DFT results

| Compound | Space group | System | measured | Functional | Remark | Result |
|---|---|---|---|---|---|---|
| ZnSe | P-3m1 | - | ZnSe (F-43m): surface energy 0.6 J/m² ((110) face, fracture energy, fracture experiments) | r2SCAN+rVV10 | - | mean surface energy of the equilibrium shape 0.22 J/m²; flatness of the equilibrium shape 1; elongation of the equilibrium shape 2.29; sphericity of the equilibrium shape 0.80; formation energy of a 5 nm particle -0.654 eV per atom |
| Gd2Ge2O7 | P41212 | - | - | r2SCAN meta-GGA | - | mean surface energy of the equilibrium shape 1.24 J/m²; flatness of the equilibrium shape 1.18; elongation of the equilibrium shape 1; sphericity of the equilibrium shape 0.91; formation energy of a 5 nm particle -2.644 eV per atom |
| NaGa3Te5 | P213 | - | - | r2SCAN+rVV10 | with most of the surface rearranged | mean surface energy of the equilibrium shape 0.34 J/m²; share of the equilibrium shape on its main form of face 38 %; flatness of the equilibrium shape 1; elongation of the equilibrium shape 1; sphericity of the equilibrium shape 0.96; formation energy of a 5 nm particle -0.447 eV per atom |
| Mn2Fe2Rh5Hg3 | I-4m2 | - | - | r2SCAN meta-GGA | - | mean surface energy of the equilibrium shape 0.75 J/m²; share of the equilibrium shape on its main form of face 67 %; flatness of the equilibrium shape 3.92; elongation of the equilibrium shape 1; sphericity of the equilibrium shape 0.68; formation energy of a 5 nm particle -0.082 eV per atom |
| CdSiAs2 | P-4m2 | face: (0 0 1) | - | r2SCAN+rVV10 | - | mean surface energy of the equilibrium shape 0.63 J/m²; share of the equilibrium shape on its main form of face 59 %; flatness of the equilibrium shape 1; elongation of the equilibrium shape 1.02; sphericity of the equilibrium shape 0.95; formation energy of a 5 nm particle 0.029 eV per atom |
| Ba4Ge3O10 | C2/c | - | - | r2SCAN meta-GGA | - | mean surface energy of the equilibrium shape 0.61 J/m²; share of the equilibrium shape on its main form of face 30 %; flatness of the equilibrium shape 1.25; elongation of the equilibrium shape 1.06; sphericity of the equilibrium shape 0.90; formation energy of a 5 nm particle -2.469 eV per atom |
| BaB2S | P4/mmm | - | - | r2SCAN+rVV10 | - | mean surface energy of the equilibrium shape 0.62 J/m²; share of the equilibrium shape on its main form of face 64 %; flatness of the equilibrium shape 3.57; elongation of the equilibrium shape 1; sphericity of the equilibrium shape 0.69; formation energy of a 5 nm particle -1.117 eV per atom |
| SnB3O6 | Pa-3 | - | - | DFT (PBEsol) | with most of the surface rearranged | mean surface energy of the equilibrium shape 0.25 J/m²; share of the equilibrium shape on its main form of face 100 %; flatness of the equilibrium shape 1; elongation of the equilibrium shape 1; sphericity of the equilibrium shape 0.85; formation energy of a 5 nm particle -2.101 eV per atom |
| Zr2In2Si3Te | Cmcm | - | - | r2SCAN+rVV10 | - | mean surface energy of the equilibrium shape 0.76 J/m²; share of the equilibrium shape on its main form of face 58 %; flatness of the equilibrium shape 2.9; elongation of the equilibrium shape 1.06; sphericity of the equilibrium shape 0.76; formation energy of a 5 nm particle -0.432 eV per atom |
| Tb2NBr3 | C2/m | - | - | r2SCAN+rVV10 | - | mean surface energy of the equilibrium shape 0.23 J/m²; share of the equilibrium shape on its main form of face 49 %; flatness of the equilibrium shape 2.02; elongation of the equilibrium shape 1.6; sphericity of the equilibrium shape 0.77; formation energy of a 5 nm particle -2.083 eV per atom |
| Ba2RuO6 | Fm-3m | - | - | r2SCAN meta-GGA | with most of the surface rearranged | mean surface energy of the equilibrium shape 0.29 J/m²; flatness of the equilibrium shape 1; elongation of the equilibrium shape 1; sphericity of the equilibrium shape 0.97; formation energy of a 5 nm particle -1.772 eV per atom |
| HgSn6As18 | R-3m | - | - | r2SCAN+rVV10 | with most of the surface rearranged | mean surface energy of the equilibrium shape 0.40 J/m²; share of the equilibrium shape on its main form of face 47 %; flatness of the equilibrium shape 2.48; elongation of the equilibrium shape 1; sphericity of the equilibrium shape 0.80; formation energy of a 5 nm particle 0.084 eV per atom |
| CsTa9Mo6N18 | P-62m | - | - | r2SCAN+rVV10 | - | mean surface energy of the equilibrium shape 1.04 J/m²; share of the equilibrium shape on its main form of face 69 %; flatness of the equilibrium shape 4.5; elongation of the equilibrium shape 1; sphericity of the equilibrium shape 0.65; formation energy of a 5 nm particle -0.829 eV per atom |
| CaGaN | P4/nmm | - | - | r2SCAN+rVV10 | - | mean surface energy of the equilibrium shape 0.88 J/m²; share of the equilibrium shape on its main form of face 68 %; flatness of the equilibrium shape 1; elongation of the equilibrium shape 1.35; sphericity of the equilibrium shape 0.82; formation energy of a 5 nm particle -0.781 eV per atom |
| Sc2Te3 | C2/m | - | - | r2SCAN+rVV10 | - | mean surface energy of the equilibrium shape 0.40 J/m²; share of the equilibrium shape on its main form of face 45 %; flatness of the equilibrium shape 2.15; elongation of the equilibrium shape 1.08; sphericity of the equilibrium shape 0.81; formation energy of a 5 nm particle -1.281 eV per atom |
| Th2SnO5 | P4/nmm | - | - | r2SCAN meta-GGA | - | mean surface energy of the equilibrium shape 0.28 J/m²; share of the equilibrium shape on its main form of face 73 %; flatness of the equilibrium shape 7.78; elongation of the equilibrium shape 1; sphericity of the equilibrium shape 0.51; formation energy of a 5 nm particle -3.399 eV per atom |